Calculated properties

According to PBEsol on HSE06 geometries, Ca on Ga's site next to Sc on Ga's site in wurtzite GaN (space group P63mc) (charge +1, spin 1, about Cs symmetry, nucleus: Ca with 5 N at 2.20 to 2.92 Å, part of the defect, 2.25 Å from the atom with the most spin) has an eQV_zz/h for ⁴³Ca of -1.93 MHz and a Voronoi atomic spin population ρ of 0.057 electrons.
At the PBEsol on HSE06 geometries level, Ca on Al's site next to Li on Al's site in wurtzite AlN (space group P63mc) (charge 0, spin 1/2, about C1 symmetry, nucleus: Ca with 5 N at 2.21 to 2.89 Å, part of the defect, 2.48 Å from the atom with the most spin) shows an eQV_zz/h for ⁴³Ca of -1.64 MHz and a Voronoi atomic spin population ρ of 0.015 electrons.
According to PBEsol on HSE06 geometries, Ca on Al's site next to Zr on Al's site in alpha-Al2O3 (space group R-3c) (charge +1, spin 1/2, about C1 symmetry, nucleus: Ca with 6 O at 2.06 to 2.40 Å, part of the defect, 4.08 Å from the atom with the most spin) has an eQV_zz/h for ⁴³Ca of -5.57 MHz and a Voronoi atomic spin population ρ of 0.017 electrons.
At the PBEsol on HSE06 geometries level, Ca replacing Si (Ca_Si) in 4H-silicon carbide (space group P6_3mc) (4H polytype, charge 0, spin 1, on the quasi-cubic site of Si, about Cs symmetry, nucleus: Ca with 5 C at 2.23 to 2.89 Å, part of the defect, 2.24 Å from the atom with the most spin) shows an eQV_zz/h for ⁴³Ca of 2.63 MHz and a Voronoi atomic spin population ρ of 0.140 electrons.
At the HSE06 hybrid DFT level, H in an interstitial position next to Ca replacing Y (H_i–Ca_Y) in bixbyite yttrium(III) oxide (charge -1, spin 1/2, on the Y site with 6 O at a mean 2.28 Å, about C1 symmetry, nucleus: Ca with 6 O at 2.36 to 2.38 Å, part of the defect, 4.15 Å from the atom with the most spin) (remark: this charge is never the stable one) shows an eQV_zz/h for ⁴³Ca of -3.77 MHz, an asymmetry parameter of the electric-field-gradient (EFG) tensor of 0.07, a Voronoi atomic spin population ρ of 0.003 electrons, a site-projected net spin of s character (PAW sphere) of 0.001 electrons, a PAW-sphere p spin population of the atom of 0.001 electrons and an atomic d spin population ρd (PAW sphere) of 0.001 electrons.
At the HSE06 hybrid DFT level, Si replacing Ga next to Ca replacing Ga (Si_Ga–Ca_Ga) in monoclinic gallia (charge +1, spin 1/2, on the Ga site with 4 O at a mean 1.84 Å and the Ga site with 6 O at a mean 2.00 Å, about C1 symmetry, nucleus: Ca with 6 O at 2.18 to 2.32 Å, part of the defect, 2.32 Å from the atom with the most spin) shows an eQV_zz/h for ⁴³Ca of -3.12 MHz, an asymmetry parameter of the electric-field-gradient (EFG) tensor of 0.51, a Voronoi atomic spin population ρ of -0.002 electrons, a site-projected net spin of s character (PAW sphere) of -0.001 electrons and an atomic d spin population ρd (PAW sphere) of -0.001 electrons.
According to PBEsol on HSE06 geometries, a vacant O site next to Ca replacing Hf (Va_O–Ca_Hf) in monoclinic hafnium dioxide (charge -1, spin 1/2, on the O site with 3 Hf at a mean 2.08 Å, about C1 symmetry, nucleus: Ca with 6 O at 2.18 to 2.35 Å, part of the defect, 4.01 Å from the atom with the most spin) has an eQV_zz/h for ⁴³Ca of -4.66 MHz and a Voronoi atomic spin population ρ of 0.124 electrons.